With r2SCAN, we obtain for monoclinic lithium europium aluminum fluoride (LiEuAlF6) in P2_1/c a ρ of 4.46 g/cm³, an energy relative to the most stable decomposition products of 7 meV atom⁻¹ and a cohesion energy of 5.20 eV/atom.
Calculations on trigonal CGd2I2 in P-3m1 with r2SCAN+rVV10 yield a ρ of 6.96 g/cm³, an energy relative to the most stable decomposition products of 50 meV atom⁻¹ and a cohesion energy of 4.97 eV/atom.
Calculations on orthorhombic scandium aluminum germanide (ScAlGe) in Cmcm with PBE yield a ρ of 4.40 g/cm³, an energy relative to the most stable decomposition products of -16 meV atom⁻¹, a cohesion energy of 4.35 eV/atom and a density of states at the Fermi level of 0.34 per eV per atom.
With r2SCAN+U, we obtain for trigonal strontium manganese niobium oxide (Sr3MnNb2O9) in P-3m1 a ρ of 5.39 g/cm³ and an energy relative to the most stable decomposition products of -13 meV atom⁻¹.
With PBE, we obtain for rhombohedral lanthanum iridium silicide (La2Ir3Si) in R-3m a ρ of 12.91 g/cm³, an energy relative to the most stable decomposition products of 78 meV atom⁻¹, a cohesion energy of 6.64 eV/atom and a density of states at the Fermi level of 0.59 per eV per atom.
With PBE, we obtain for Heusler AlAu2Sc a ρ of 10.77 g/cm³, an energy relative to the most stable decomposition products of 5 meV atom⁻¹, a cohesion energy of 4.12 eV/atom and a density of states at the Fermi level of 0.48 per eV per atom.
With PBE, we obtain for orthorhombic hafnium rhodium palladium silicide (Hf2RhPd2Si2) in Pbam a ρ of 10.77 g/cm³, an energy relative to the most stable decomposition products of 64 meV atom⁻¹, a cohesion energy of 5.91 eV/atom and a density of states at the Fermi level of 0.79 per eV per atom.
With r2SCAN+rVV10, we obtain for triclinic Al2Rb2SSe3 in P-1 a ρ of 3.42 g/cm³, an energy relative to the most stable decomposition products of 25 meV atom⁻¹ and a cohesion energy of 3.92 eV/atom.
With PBE, we obtain for tetragonal Fe2O3 (iron(III) oxide) in I-4m2 a ρ of 3.82 g/cm³, an energy relative to the most stable decomposition products of 137 meV atom⁻¹ and a cohesion energy of 4.98 eV/atom. In the lab, Fe2O3 (R-3c) shows a cohesive energy of 5.04 eV per atom (heats of formation). In the lab, Fe2O3 (rhombohedral, R-3c) shows a density of 5.2749 g/cm³ (300 K).
Calculations on RbKC2 in Pnma with r2SCAN yield a ρ of 2.43 g/cm³, an energy relative to the most stable decomposition products of 185 meV atom⁻¹ and a cohesion energy of 4.05 eV/atom.
With PBE, we obtain for orthorhombic rhodium palladium silicide (Rh2PdSi) in Pnma a ρ of 10.09 g/cm³, an energy relative to the most stable decomposition products of 49 meV atom⁻¹, a cohesion energy of 5.44 eV/atom and a density of states at the Fermi level of 0.71 per eV per atom.
Calculations on Cd2ReO4 in Imm2 with r2SCAN yield a ρ of 8.55 g/cm³, an energy relative to the most stable decomposition products of 81 meV atom⁻¹ and a cohesion energy of 4.35 eV/atom.
Calculations on hexagonal AsHZr in P6_3/mmc with PBE yield a ρ of 6.58 g/cm³, an energy relative to the most stable decomposition products of -44 meV atom⁻¹, a cohesion energy of 4.63 eV/atom and a density of states at the Fermi level of 0.01 per eV per atom.
Calculations on CoFeO3(OH) in C2/m with r2SCAN+rVV10 yield a ρ of 5.33 g/cm³, a cohesion energy of 4.66 eV/atom and a density of states at the Fermi level of 0.18 per eV per atom.
Calculations on tetragonal hafnium titanium nitride (HfTiN2) in I4_1/amd with r2SCAN yield a ρ of 9.91 g/cm³, an energy relative to the most stable decomposition products of 39 meV atom⁻¹, a cohesion energy of 7.05 eV/atom and a density of states at the Fermi level of 0.38 per eV per atom.
Calculations on hexagonal lithium vanadium chloride (LiVCl3) in P6_322 with PBE+U yield a ρ of 2.58 g/cm³.